Calculated properties

formula  space group  system  method  result  experiment
Eu2STe  P4/mmm  -  hybrid DFT (HSE06)  largest single-site spin moment (m_max) 6.720 Bohr magnetons  -
full-Heusler CrCo2Al  -  (111) in-plane biaxial strain of +1.5%  DFT (PBEsol)  density of states within about 0.2 eV of the Fermi energy 0.986 states/eV per atom; Fermi-surface average of vF 1.255 10⁵ m/s; spin polarisation of the electronic states near the Fermi level 99.22 %; largest single-site spin moment (m_max) 1.510 Bohr magnetons; ⟨σ∥⟩ (tension positive) 6.780 GPa  -
tetragonal ordered Zr0.25Ti0.75Se2  P-4m2, no. 115  -  hybrid DFT (HSE06)  calculated electronic band gap 0.00 eV  -
rhombohedral In2AlGaO6 (indium aluminum gallium oxide)  R3, no. 146  (0001) in-plane biaxial strain of -3%  GW (G0W0 from PBE)  calculated electronic band gap 3.74 eV  -
monoclinic ordered Ta0.5Nb0.5W  C2/m, no. 12  -  BLYP  density of states within about 0.2 eV of the Fermi energy 0.625 states/eV per atom; Fermi-surface average of vF 7.112 10⁵ m/s  -
trigonal ScAlBN3  P-3m1, no. 164  -  PET-OMat-S (machine-learned potential)  mean atomic volume 10.5 Å^3/atom  -
C  Ia-3  -  SCC-DFTB (tight binding)  hole conductivity effective mass (directional harmonic mean) 0.616 m_0  C (diamond, Fd-3m): hole mass = 1.1 m_e (single crystal, 1e+16 carriers per cm³, 300 K, type IIb, p-type, optical)
monoclinic RbCSeF3  P21/c, no. 14  -  DFT (PBEsol)  lowest Γ-point phonon frequency excluding acoustic modes (imaginary reported as negative) 19.87 cm^-1  -
cubic Ba2ZrTiO6 (barium zirconium titanium oxide)  Fm-3m, no. 225  -  DFT (PBEsol)  lowest Γ-point phonon frequency excluding acoustic modes (imaginary reported as negative) 119.2 cm^-1; one-third of the trace of the high-frequency dielectric tensor 5.700; n∞ (orientational average) 2.388; refractive index difference ne − no 0.000  -
rhombohedral ordered In0.5Al1.5O3  R3, no. 146  -  MACE-MPA-0 (machine-learned potential)  mean atomic volume 9.7 Å^3/atom  -
orthorhombic HfV3Si4 (hafnium vanadium silicide)  Pmm2, no. 25  (100) in-plane biaxial strain of +1%  DFT (PBE)  density of states within about 0.2 eV of the Fermi energy 0.648 states/eV per atom; strain energy per atom 0.539 meV per atom; ⟨σ∥⟩ (tension positive) 0.106 GPa  -
trigonal ordered Sn0.625Si0.375  P3m1, no. 156  (0001) in-plane biaxial strain of -0.75%  PW91  calculated electronic band gap 0.00 eV  -